crystal	space group	method	N(E) within ~0.4 eV of EF [states/eV per atom]	spin polarisation in the vicinity of the Fermi level [%]	largest local magnetic moment (spin contribution) [μ_B]
orthorhombic tungsten titanium vanadium oxide (WTi2VO8)	C222	GGA-PBEsol	0.481	40.16	1.652